DFT results

Formula	Space group	System	Theory	Remark	Result	experimental value
K$_4$Zr$_3$Se$_{14}$	#15	-	r²SCAN+rVV10	-	total magnetic moment per atom 0.00 μB/atom	-
K$_3$Au$_3$P$_2$	#166	-	G0W0@r²SCAN, before the exciton	-	theoretical QP gap E$_g$ (G₀W₀, no e–h interaction) 1.91 eV	-
MgZn(CN2)2	C2/m	-	HSE06	-	theoretical E$_{gap}$ 4.13 eV	-
ErMgGa	P-62m	-	r²SCAN, quasi-harmonic to first order	-	mean linear thermal expansion coefficient at 300 K from r2SCAN 13.1 ppm/°C; average linear thermal expansion coefficient from 300 to 1000 K calculated with r2SCAN 13.7 ppm/°C; r2SCAN Grüneisen parameter γ at 300 K 1.44; constant-volume thermal pressure coefficient at 300 K from the r2SCAN functional 2.58 MPa/K	-
SrPbS$_2$	#141	-	r2SCAN	-	m$_e$* 0.33 m₀	-
LaAgTa2O7	I-4m2	-	r2SCAN	without LO-TO splitting	highest phonon wavenumber at q = 0 (without LO–TO splitting) 906 1/cm	-
ThSiH	#63	-	r2SCAN	-	lowest principal value of ρ$_e$-ph at 300 K from the r2SCAN functional 11.96 micro-ohm cm; r2SCAN electrical resistivity anisotropy ratio (max/min) 2.43; r2SCAN electron-phonon resistivity at 77 K in the Ziman approximation 2.79 micro-ohm cm; temperature coefficient of resistivity (TCR) due to electron-phonon scattering at 300 K, calculated with r2SCAN 0.40 % per K; electron momentum relaxation time at 300 K (Drude model) 9.8 fs; r2SCAN plasma frequency 5.04 eV	-
Au$_4$TlPbSb$_2$	#6	-	r2SCAN	-	total magnetic moment per atom 0.00 μB/atom	-
LaVO$_4$ (lanthanum vanadate)	#14	temperature: 300	Boltzmann equation in PET-MAD, on a structure that the potential relaxed and DFT didn't	-	MLIP-BTE fraction of phonon thermal conductivity arising from intermode tunneling at 300 K 22 %; four-phonon scattering rate normalized to the total rate for heat-carrying phonons at 300 K (BTE with MLP force constants) 7 %; Λ$_{50}$ at 300 K (phonon BTE, MLIP) 7.2 nm	-
AgBiI$_4$ (silver bismuth tetraiodide)	#10	-	r²SCAN+D4	-	ρ 5.90 g/cm3; ΔE vs. competing phases 21 meV atom⁻¹	-
CsNbTeBr$_4$	#44	-	r2SCAN	-	volume 38.8 Å^3/atom	-
RbY(TeO$_3$)$_2$	#14	temperature: 300	Boltzmann equation in r²SCAN	-	isotropic average of the lattice thermal conductivity at 300 K at the r2SCAN level 0.83 W/(m K)	-
BaGe$_2$Br$_6$	#123	-	r²SCAN+rVV10	-	total magnetic moment per atom 0.00 μB/atom	-
Rb$_2$CuScBr$_6$	#225	-	r2SCAN	-	formation enthalpy -1.65 eV per atom	-
SrCdBi$_2$	#139	-	PBE	-	ρ 8.02 g/cm3; ΔE vs. competing phases -14 meV atom⁻¹; cohesive energy 2.34 eV per atom; electronic DOS g(E$_F$) 0.28 per eV per atom	density = 8.35 g/cm³ (SrZnBi2 type, single crystal, X-ray density, X-ray diffraction)
Ti$_2$BC	#166	-	PBEsol, fully quasi-harmonic	-	full-QHA α$_V$/3 at 300 K (PBEsol) 5.5 ppm/°C	-
Li$_3$PH$_2$	#26	-	mBJ	-	theoretical mBJ band gap indirectness (E$_{dir}$ − E$_g$) 0.04 eV	-
Zn2NCl	I-42d	-	r²SCAN+rVV10	-	total magnetic moment per atom 0.00 μB/atom	-
rutile VO2	P42/mnm	-	r²SCAN+rVV10	-	lowest plasma energy E$_p$ over electric-field directions 2.93 eV; solar absorption efficiency of a flat surface 60 %; Q$_{LSP}$ (−ε′/ε″) at 633 nm 0.00; optical reflectance for 633 nm light 5 %; reflectivity difference ΔR between polarisations at λ = 633 nm 3 points	-
LiAl	Pm-3m	-	PBEsol	-	formation enthalpy -0.10 eV per atom	LiAl (Fd-3m): formation enthalpy = -0.282 eV/atom (298 K)
Hf$_{13}$Pd$_{13}$Be$_4$Sn$_{12}$	#146	-	r2SCAN	-	ρ 10.38 g/cm3; ΔE vs. competing phases 82 meV atom⁻¹; cohesive energy 5.17 eV per atom; electronic DOS g(E$_F$) 0.18 per eV per atom	-
anti-Th3P4-type Pr$_4$As$_3$	-	-	r2SCAN	4f moments left out	total magnetic moment per atom 0.00 μB/atom	-
NaTa(BO$_3$)$_2$	#163	-	HSE06	-	theoretical E$_{gap}$ 5.56 eV	-
LiCoSi$_4$	#140	-	r2SCAN	-	total magnetic moment per atom 0.00 μB/atom	-
CsAsO$_2$ (cesium metaarsenite)	#9	-	HSE06	-	theoretical direct band gap 4.57 eV	-
β-silver orthovanadate	-	-	r2SCAN	-	ρ 6.00 g/cm3; ΔE vs. competing phases 37 meV atom⁻¹; cohesive energy 4.31 eV per atom	-
Ba$_4$Sb$_2$O	#107	-	r²SCAN+rVV10	-	total magnetic moment per atom 0.00 μB/atom	-
LuCu$_2$Si$_2$	#139	-	r2SCAN	-	total magnetic moment per atom 0.00 μB/atom	-
NaSnCl$_3$ (sodium tin trichloride)	#62	-	a symmetry test for piezoelectricity	-	magnitude of the longitudinal piezoelectric coefficient d$_{33}$ along c 0.0 pC/N; maximum electromechanical coupling coefficient k_t² 0.0 %; maximum longitudinal piezoelectric strain coefficient 0.0 pC/N; piezoelectric coefficient e$_{33}$ along the direction of its maximum 0.00 C/m2; largest transverse piezoelectric stress coefficient e$_{31}$,f of a film clamped in plane 0.00 C/m2; maximum piezoelectric voltage constant g$_{33}$ 0 mV m/N	-
Zn$_2$(Se$_2$O$_4$)(SeO$_3$)	#8	-	r²SCAN+rVV10	-	total magnetic moment per atom 0.00 μB/atom	-
Ac$_2$Zr$_3$O$_9$	#2	-	r2SCAN	-	electronic dielectric constant 4.53; lowest optical phonon frequency at Γ 64 1/cm; wavenumber of the highest vibrational mode at the Brillouin zone center with TO–LO splitting 764 1/cm; average frequency of the IR-active modes 146 1/cm	-
PdPtCu$_2$	#187	-	PBEsol	-	ρ 13.39 g/cm3; electronic DOS g(E$_F$) 0.43 per eV per atom	-